According to LDA on PBEsol geometries, randomly placed interstitial N atoms in ZrSi2 [Cmcm] (5.9 per 100 lattice sites) (remark: the interstitials may not be on their most stable site) has a density of states at the Fermi level of 0.27 states/(eV atom).